DFT results

PBEsol gives Nb6CdIn (Pm-3) (remark: doubtful: the cell and its end members may not have kept one structure) a mixing enthalpy with respect to Pm-3n Nb3In and Pm-3n Nb3Cd of 4.334 meV atom⁻¹.